Calculated properties

We ran r2SCAN+U+rVV10 on trigonal Cs3NaMn2I9 (P-3m1) and found that its net magnetic moment μ is 0.60 μ_B/atom.

We ran r²SCAN on tetragonal Ir2ZrAl (I4/mmm) and found that its average net Bader charge per Ir atom is -1.84 e, its average net Bader charge per Zr atom is 1.80 e and its average net Bader charge per Al atom is 1.89 e.

When monoclinic La2Ag3Sn2 (C2/m) is calculated with r²SCAN, the nearest-neighbour Ag–Ag distance is 2.78 Å, the nearest-neighbour bond length d(Ag–Sn) is 2.87 Å and the nearest-neighbour bond length d(La–Ag) is 3.20 Å.

When Sr2PdAuAl4 (Amm2) is calculated with r²SCAN, the absorptive part of the interband relative permittivity at 0.5 eV is 53, the absorptive part of the interband relative permittivity at 0.75 eV is 42, the absorptive part of the interband relative permittivity at 1 eV is 25, the absorptive part of the interband relative permittivity at 1.25 eV is 18, the absorptive part of the interband relative permittivity at 1.5 eV is 15 and the absorptive part of the interband relative permittivity at 2 eV is 10.

When tetragonal V5Fe4Ru (P4/mmm) is calculated with r²SCAN, the formation energy from the elements is -0.11 eV per atom.

When monoclinic Cs2Tl3OsO6 (C2/m) is calculated with r²SCAN, the formation energy from the elements is -1.16 eV per atom.

We ran r2SCAN+rVV10 on monoclinic C2H8I6N4S2 (C2/c) and found that its E_hull is 70 meV/atom, its cohesive energy is 3.31 eV per atom, its density is 3.52 g/cc and its ΔHf (incl. SOC) is -0.212 eV per atom.

When trigonal SbSe (P-3m1) is calculated with r2SCAN+rVV10, the worst-axis resistivity scaling figure of merit ρ0 × λ is 988 ×10⁻¹⁶ Ω m².